Simulation summary

formula, space group, system, theory, calculated band gap [eV]
Ge3N4, P31c, +1% biaxial strain in the (0001) plane, GLLB-SC, 3.8